First-principles data

Compound	Case	Theory	Remark	Energetically favored charge state with the Fermi level at the top of the valence band of amorphous InGaZnO₄ [e]
oxygen-vacancy–nitrogen complex near the interface of an amorphous SiO₂ film on amorphous InGaZnO₄	within non-crystalline SiO₂, 0.3 Å from interface no. 1	HSE06	one site in one model; shallow levels aren't counted; the passivant doesn't stay bonded at the defect; includes a wider rearrangement of the stack; a more oxidized form may be more stable; its depth differs with its charge	5